fluorite calcium fluoride, La-on-Ca substitution next to a F monovacancy (La_{Ca}–V_{F}), lowest-energy structure taken separately for each charge | HSE06 (remark: not checked against measurements) | V_rel (q = 0) 13.4 Å^3 | rate of change of formation energy with (001) in-plane biaxial tensile strain at charge 0 -103 meV/% | minimum ∂E_form/∂ε over orientations, uniaxial tension along [110] with lateral relaxation, charge state 0 -31 meV/% | rate of change of the formation energy with uniaxial-stress tensile strain along [110], q = 0, highest value over orientations -23 meV/%
oxidation of the Si-C bond in Si(OSiH3)(OH)2-CH3 (a low-k organosilicate cluster model) by HO2⁻ in aqueous solution, stepwise oxidative pathway, 1 M etchant, 3 added explicit waters | ωB97M-V/SMD//B3LYP-D4 (remark: this method missed its lab check; the change with temperature is unreliable; probably too high, as this functional overestimates saddles with a long O-O bond) | ΔG‡(80 °C, largest rise from reactants or any earlier minimum) 131.5 kJ mol⁻¹ | log10 of the per-bond transition state theory rate in s⁻¹ at 80 °C in 1 M etchant -6.6
amorphous phase of In-Ga-Zn-O with 5:1:3 cation stoichiometry, H atom (of a hydroxyl; nearest O at 1.002 and 1.67 Å; its O has Zn at 2.09 Å (which has 5 O), In at 2.13 Å (5 O), In at 2.49 Å (5 O)) at interstitial H (charge -1; as a hydroxyl; nearest metals Zn at 2.3 Å, Zn at 2.4 Å, In at 2.5 Å, Zn at 2.7 Å and Ga at 2.8 Å) | HSE06 on r2SCAN geometries (remark: such values missed their lab check, which had only other elements; a learned potential made the glass; the structure isn't a minimum in HSE06; it may ionize in a larger cell; metals trap two of the electrons, and in HSE06 such forms are almost never as stable as charge +1; includes a lasting rearrangement of the glass) | ²H NMR quadrupolar coupling parameter C_Q 0.187 MHz | asymmetry parameter η of the electric field gradient tensor 0.10
amorphous indium zinc oxide with an atomic In:Zn ratio of 1:5, O atom (bonded to 1 In and 3 Zn; 2.82 Å from the defect) at an O vacancy holding one H (charge +1; as H on metal; the missing O was bonded to 2 In and 2 Zn; nearest metals Zn at 2.0 Å, Zn at 2.0 Å, In at 2.2 Å, In at 2.9 Å and Zn at 3.2 Å) | r²SCAN (remark: such values missed their lab check; a learned potential made the glass) | ¹⁷O QCC (C_Q) -2.72 MHz | asymmetry parameter η of the electric field gradient tensor 0.10
a-In-Sn-Zn-O (In:Sn:Zn = 3:1:2) containing an H_i defect, charge state -1, H forms a hydroxyl on an O with one Zn (1.97 Å) and two In neighbours (2.18, 2.40 Å), nearest other O 1.81 Å from H | r²SCAN (remark: a learned potential made the glass; this method's wavenumbers just missed their lab check) | O-H stretching mode frequency (harmonic) 3253 cm⁻¹ | O–H bond length 0.989 Å | net atomic charge of H from Bader analysis 0.63 e
anatase titanium dioxide, Sn-on-Ti substitution (Sn_{Ti}), N↑ − N↓ equivalent to 1 μB at q = +1 and 0 μB at q = 0 | r²SCAN (remark: one charge would lose its carrier to a band) | configuration coordinate displacement ΔQ for the +1/0 transition 1.96 amu^½ Å | largest atomic displacement between the +1 and 0 charge states 0.14 Å
2H-MoS2 (space group P63/mmc) with F replacing 1% of the S atoms (3.7×10²⁰ cm⁻³), bulk layered host, neutral dopants in periodic supercell geometry, lattice held at undoped r2SCAN+rVV10 values, site sym. m, w/o SOC | TASK on r2SCAN+rVV10 geometries (remark: not checked against measurements; another form is close in energy, and other methods may prefer it) | computed lowest maj.-spin in-gap IB mean energy, E − E_VBM 0.35 eV | computed bottom of the lowest majority-spin impurity band in the gap, above the valence band edge 0.34 eV | computed majority-spin lowest impurity band in the gap, top above the valence band maximum 0.35 eV | electron filling of the lowest-lying majority-spin impurity band within the bandgap 100 % | PDOS weight on F of the lowest majority-spin in-gap impurity state 5 % | fluorine-neighbour weight of the lowest majority-spin impurity band in the gap 63 %
gaseous (SiMeCl2)2, name: 1,1,2,2-tetrachloro-1,2-dimethyldisilane | binary-encounter-Bethe (BEB) theory on G0W0 levels//ωB97X-D3(BJ) (remark: not checked against measurements) | ⟨σ_ion v⟩ for Maxwellian electrons at kT_e = 2 eV 4.5e-16 m³/s | ⟨σ_ion v⟩ for Maxwellian electrons at kT_e = 3 eV 4.4e-15 m³/s | ⟨σ_ion v⟩ for Maxwellian electrons at kT_e = 5 eV 3.3e-14 m³/s | ⟨σ_ion v⟩ for Maxwellian electrons at kT_e = 10 eV 1.8e-13 m³/s
reaction N2H4* → 2 NH2* on Ru(0001) precovered with 2.9 tmm per nm², 1.02 nm² cell, tmm: trimethylenemethane | RPBE//rev-vdW-DF2 (remark: not checked against measurements) | ΔEr (each adsorbed species calculated separately) -1.57 eV
amorphous indium gallium oxide with an atomic In:Ga ratio of 2:1, In atom (bonded to 6 O; 3.62 Å from the defect) at interstitial H (charge -1; as H on metal; nearest metals In at 1.8 Å, In at 2.0 Å, In at 3.0 Å, In at 3.4 Å and Ga at 3.5 Å) | LAK on r2SCAN geometries (remark: such values missed their lab check, which had only other elements; a learned potential made the glass; usually not the lowest form at this charge; includes a lasting rearrangement of the glass) | C_Q (e²qQ/h) of ¹¹⁵In -172 MHz
SiH(NMe2)3 adsorbed on Si0.5Ge0.5(100), with OH on each dimer's Si and H on its Ge, on alternate sides of the row, coverage 0.82 × 10¹⁴ cm⁻², molecular state | r2SCAN+rVV10 (remark: not checked against measurements; one random arrangement of the alloy) | E_ads (negative for stable adsorption) -0.85 eV
amorphous gallium zinc oxide with an atomic Ga:Zn ratio of 5:1, Ga atom (bonded to 5 O; 3.85 Å from the defect) at an O vacancy (charge 0; the missing O was bonded to 3 Ga; nearest metals Ga at 1.5 Å, Ga at 1.6 Å, Ga at 2.2 Å, Ga at 3.1 Å and Zn at 3.5 Å) | LAK on r2SCAN geometries (remark: such values missed their lab check; a learned potential made the glass) | gallium-71 quadrupolar coupling C_Q 10.0 MHz